Computed values

HISS gives interstitial O at the interfaces of SiO2 on both polar surfaces of GaN (in GaN, 0.1 Å from the Ga-face GaN(0001)/SiO2 interface (no. 1), bonded to 2 Si for q = 0 and 2 Ga for q = -2) (remark: one site in one model; the defect moves or rebonds away from this site; the same calculation in HSE06 missed its lab check) a 0/-1 trap level above the GaN valence band edge of 2.61 eV.